DFT results

According to r²SCAN with HSE06 band edges, Ba-site La (La_Ba) in BaO3Zn2 (Immm) (optimal growth conditions for forming the defect) (remark: further charges may be stable) has a defect formation energy at mid-gap of 0.20 eV.
According to r²SCAN, CuLa2O6Zn (R-3) has a bulk modulus divided by modulus of rigidity of 2.76.
According to r²SCAN+rVV10, a cubic copper tantalum sulfide (100)/cubic lutetium nitride (100) junction has a work of separation of 0.95 J m-2 and an interface dipole Δ of 1.49 eV.
At the r²SCAN level, the 193Ir Mössbauer resonance in Hf2IrRh (Cmcm) shows a Mössbauer quadrupole splitting of iridium of 3.50 mm/s, an Ir-site V_zz of 22.1 ×10²¹ V/m² and a quadrupole asymmetry parameter for iridium of 0.39.
At the r²SCAN level, GaIr2Sc (P4/mmm) shows a magnitude of e²qQ/h at the Ir site of 385 MHz and a maximum iridium nuclear quadrupole resonance (NQR) frequency of 196 MHz.
At the r²SCAN with HSE06 band edges level, Mg on Sc's site in Sc3GaO6 (R-3) (in the growth that favours it most) shows a defect formation energy at mid-gap of 0.19 eV.
At the r²SCAN + SOC level, MnSbSn (Fddd) shows a Mn orbital magnetic moment (spin quantization axis along c) of 0.044 Bohr magnetons, a Sb orbital magnetic moment (spin quantization axis along c) of 0.009 Bohr magnetons, a Mn orbital moment for magnetization along the b axis of 0.029 Bohr magnetons and a Sb orbital moment for magnetization along the b axis of 0.003 Bohr magnetons.
At the r²SCAN level, BaAg2AuIn (Imm2) shows an Au-site V_zz of -16.8 ×10²¹ V/m² and a quadrupole asymmetry parameter for gold of 0.72.